Within DFT-r2SCAN, PdPtNi4B2 in Pm is found to have an electronic DOS in a window of about ±0.4 eV centered on the Fermi energy of 0.703 states/eV per atom.